First-principles data

When the reaction AlCl3(PMe3)* + 3 H* (on O) → Al vacancy holding 3 H + AlCl3(PMe3)(g) at a top Al atom (originally bonded to 3 O) on adsorbate-free α-Al2O3(0001) (1.37 nm² cell) is calculated with ωB97M-V//r2SCAN+rVV10 (remark: not checked against measurements; a state may be metastable), the ΔE_des of the etch product is 2.94 eV.

We ran rev-vdW-DF2//r2SCAN+rVV10 on the reaction HfCl2* + 2 F* → Hf vacancy + HfF2Cl2(g) at a top Hf atom (originally bonded to 6 F) on HfF4 (100) (1.52 nm² cell) (remark: not checked against measurements; a state may be metastable) and found that its ΔE_des of the etch product is 2.46 eV.

When the reaction Hf(acnac)* + 3 F* → Hf vacancy + HfF3(acnac)(g) (acnac = 4-iminopent-2-en-2-olate) at a top Hf atom (originally bonded to 6 F) on HfF4 (100) (1.52 nm² cell) is calculated with ωB97M-V//r2SCAN+rVV10 (remark: not checked against measurements), the ΔE_des of the etch product is 4.63 eV.

When the reaction Al(CH3)3* → Al vacancy + Al(CH3)3(g) at a top Al atom (originally bonded to 5 F) on fivefold-coordinated site on the α-AlF3 (01-12) surface (1.92 nm² cell) is calculated with HSE06-D3(BJ)//r2SCAN+rVV10 (remark: not checked against measurements; a state may be metastable; includes a rearrangement of the surface), the ΔE_des of the etch product is 2.23 eV.